We ran r2SCAN+rVV10 on a neutral Te vacancy in KBa7Sb3Te3 (space group R3) (Te-rich limit) and found that its energy of formation is 4.64 eV.
We ran DFT (r2SCAN) on a neutral N vacancy in Zr9C2N4 (space group P-3c1) (N-rich limit) and found that its energy of formation is 3.76 eV.